Compound	Space group	System	Theory	Remark	Result
OH-terminated α-quartz SiO₂(0001) with 9.7 geminal OH groups per nm²	-	ordered monolayer of the silanetriol C11H26O3Si (O-H* + R-Si(OH)3 → O-Si(OH)2R* + H2O, R = undecyl), surface density 4.87 molecules per nm², 1 in each cell	optB88-vdW on rev-vdW-DF2 geometries	not checked against measurements; the silanes aren't cross-linked; includes a rearrangement of the surface	SAM formation energy per molecule vs the unfunctionalized surface and gas-phase precursor (negative if exothermic) -1.75 eV
gaseous WO(OH)⁺	-	triplet, cation of: hydroxooxotungsten	ωB97M-V//ωB97X-D3(BJ)	the singlet is spin-contaminated, so the true gap is probably about twice this	relative electronic energy of the singlet (triplet = 0) 0.19 eV
gas-phase dissociative ionization e⁻ + CuCp(PMe3) → CuCp⁺ + PMe3 + 2 e⁻	-	-	r2SCAN-D4//ωB97X-D3(BJ)	not checked against measurements	0 K thermochemical limit for the reaction 9.99 eV
gas-phase dissociative electron attachment e⁻ + GaMe2(nPr) → GaMe(nPr)⁻ + CH3	-	-	CCSD(T)//ωB97X-D3(BJ)	not checked against measurements	0 K thermochemical limit for the reaction 2.16 eV
tetragonal BaTiO₃(001) film (space group P4mm) between two short-circuited SrO-terminated SrRuO₃(001) electrodes	-	17 cation planes thick, ending in TiO2, cubic perovskite SrRuO3 strained to fit the film, abrupt single-domain model, with Al in place of all the outermost cations at its top interface, polarized toward the top interface, at the interface that the polarization points toward	r2SCAN+rVV10	not checked against measurements	interplanar distance from the film's interfacial cation layer to the nearest electrode plane 1.82 angstrom; Δz_buckling (first electrode layer) 0.20 angstrom; net Bader charge on the half of the electrode adjacent to the interface 2.42 e/nm²; average Bader charge per O atom in the film's outermost O layer -1.56 e; signed distance from the film's outermost cation plane to its outermost oxygen atom (outward positive) 0.07 angstrom
thermal ALD of IrAl on Al/Ir-terminated IrAl(110) from Ir(C2H4)2Cp, then Al(N(CH3)2)3, then H2	-	doses: 10 Pa for 2 s then 100 Pa for 10 s then 100 Pa for 10 s, with 5 s purges	a mean-field microkinetic model on optB88-vdW//rev-vdW-DF2 (worse than guessing on published processes)	this model missed its lab check; the model has no sink for the precursor's carbon, so any that stays limits growth; self-limited growth, with solid C favoured	net Al atom uptake per ALD cycle at 200 °C 0.71 atoms/nm²; net Ir atom uptake per ALD cycle at 200 °C 0.71 atoms/nm²; net Al atom uptake per ALD cycle at 400 °C 4.2 atoms/nm²; net Ir atom uptake per ALD cycle at 400 °C 3.0 atoms/nm²
a-InGaZnO₄ (cooling rate 3 K/ps)	-	O atom (bonded to 1 In, 1 Ga and 1 Zn; to 1 In, 2 Ga and 1 Zn without the defect; 1.85 Å from the defect) at interstitial H (charge +1; as a hydroxyl; nearest metals Ga at 2.3 Å, Ga at 2.7 Å, In at 2.8 Å, Zn at 2.9 Å and In at 3.0 Å)	HSE06 on r2SCAN geometries	such values missed their lab check; a learned potential made the glass; includes a lasting rearrangement of the glass	¹⁷O NMR quadrupolar coupling parameter C_Q -2.98 MHz
zinc blende GaN doped with Si on 18.8% of cation sites, charge-compensated by cation vacancies on 6.25% of cation sites	-	fully relaxed, single Ga₃₆Si₉N₄₈ SQS	LDA	not checked against measurements	unit-cell parameter a 4.391 angstrom
monoclinic ZrO2	P21/c	Cl on O's site next to interstitial H, charge 0, at a 3-fold site of O, C1 symmetry, atom: the defect's H, with 2 Zr, 2 O and 1 Cl as neighbours	r2SCAN	-	highest local vibrational mode (LVM) frequency with only this atom allowed to move 1511 cm⁻¹; middle principal Einstein frequency of the atom with the rest of the lattice held fixed 1093 cm⁻¹; Einstein wavenumber along the softest principal axis (all other atoms fixed) 880 cm⁻¹
clean Cu(111) surface	-	reaction Ru(tmm)(CO)3 → Ru(tmm)(CO)2* + CO* (Ru(tmm)(CO)3 = tricarbonyl(trimethylenemethane)ruthenium) at a full inhibitor layer of pyridine (bound by pyridine → C5H4N* + ½ H2; 4.7 per nm²), less one molecule per cell,, surface cell area 1.48 nm²	optB88-vdW//r2SCAN+rVV10	not checked against measurements; the inhibitors move aside, over an unknown barrier	reaction energy from the separated reactants to the adsorbed products 1.16 eV
4H-SiC	P6₃mc	oxygen–fluorine defect pair (Oᵢ–Fᵢ), minimum-energy configuration at every charge state	DD-r2SCAN	not checked against measurements	charge-state transition level (−1/+1) referenced to the VBM 1.18 eV; pressure coefficient of ε(+1/-1) − EV 0 meV/GPa; rate of change with pressure of EC − ET for the (+1/-1) level 3 meV/GPa
wurtzite AlN	-	oxygen in an interstitial position (Oᵢ), defect charge q = 0, n_def = 1 × 10^20 cm^-3, orientation-averaged	r2SCAN + T-matrix and Boltzmann transport	this method missed its lab check	lattice contribution to thermal conductivity at 300 K including boundary scattering with Lb = 20 nm 30.4 W/(m K); lattice contribution to thermal conductivity at 300 K including boundary scattering with Lb = 100 nm 66.7 W/(m K); lattice contribution to thermal conductivity at 300 K including boundary scattering with Lb = 1000 nm 118 W/(m K)